Computed values

1. orthorhombic N3 Ta2 V1 in Amm2, No. 38: LDA density of states within about 0.2 eV of the Fermi level 0.114 states/eV per atom